When a (100) slab of ordered Si$_{0.5}$Ge$_{0.5}$O$_2$ [P$\bar{4}$2$_1$m, #113] (6.5-Å-thick slab) is calculated with DFT (r2SCAN), the IP is 8.9 eV.
We ran DFT (r2SCAN) on Ni$_4$AgCuIn$_2$ [Pm, #6] and found that its electronic DOS in a window of about ±0.4 eV centered on the Fermi energy is 0.588 states/eV per atom.
When Ga$_3$SbS$_4$ [I4/mmm, #139] is calculated with DFT (PBE), the lattice parameter along the a axis is 5.475 Å and the lattice constant c is 10.89 Å.
We ran DFT (r2SCAN) on the (100) surface of ZrTiSn2 [Pmn21] (4.2 Å film) and found that its electronic DOS in a window of about ±0.2 eV centered on the Fermi energy is 0.677 states/eV per atom.
We ran MACE-MPA-0 (machine-learned potential) on neutral H$_{i}$ in hexagonal HfB$_2$ (Hf-rich case, periodic cell with 24 atoms) and found that its formation energy is 0.9 eV.
We ran DFT (PBEsol) on the (010) surface of AgBiO2 [C2/m] (3.5 Å film) and found that its IP is 5.0 eV.
When Hf$_2$Zr$_2$Si$_4$Se$_3$S [I4mm, #107] is calculated with DFT (PBEsol) (remark: doubtful: it includes the strain energy of another functional's geometry), the formation energy is -1.2 eV atom⁻¹.
When InGaSe2 [P3m1] is calculated with DFT (LDA), the computed E$_g$ (direct) is 0.289 eV.
When a (010) slab of ordered Ba$_{0.2}$Sr$_{0.8}$O [Immm, #71] (5.2-Å-thick slab) is calculated with DFT (PBEsol), the mean nearest-neighbour (NN) spacing is 2.416 Å, the film thickness (nucleus to nucleus) is 3.163 Å and the minimum nearest-neighbour distance is 2.382 Å.
We ran optB86b-vdW on ordered W$_{0.5}$Mo$_{0.5}$S$_2$ [C2/m, #12] and found that its computed E$_g$ (direct) is 1.551 eV. Experiment gives W0.5Mo0.5S2 (alloy, P63/mmc) a smallest direct gap of 1.86 eV (300 K, A exciton transition energy, exciton binding not added).
We ran r²SCAN+D3(BJ) on a neutral O vacancy (site 2 of 2) in PbSnO3 [Cmcm] (30-atom cell) and found that its average outward displacement of the defect's nearest neighbors is 0.007 Å and its maximum change in position of a host atom is 0.285 Å.
We ran DFT (PBEsol) on Ag$_3$Cl$_2$F [I4/mmm, #139] and found that its frequency of the highest optical mode at Γ in the computed cell is 281.8 cm-1.
We ran DFT (LDA) on MnIn$_2$O$_4$ [Fd$\bar{3}$m, #227] (remark: not the ground state; doubtful) and found that its electronic DOS in a window of about ±0.4 eV centered on the Fermi energy is 0.043 states/eV per atom and its spin polarization near E$_F$ is 73.25 %.
We ran DFT (PBEsol) on a (100) slab of TiIrO$_4$ [Cmmm, #65] (9.6-Å-thick slab) and found that its electronic DOS in a window of about ±0.2 eV centered on the Fermi energy is 0.638 states/eV per atom.
We ran MACE-MPA-0 (machine-learned potential) on neutral V$_{Si}$ in stishovite (SiO$_2$) [P4$_2$/mnm, #136] (Si-rich case, periodic cell with 24 atoms) and found that its formation energy is 13.5 eV.
When Ga$_3$PAsSb [Imm2, #44] is calculated with DFT (PBE) (remark: without LO-TO splitting), the top zone-centre optical mode is 319 cm-1.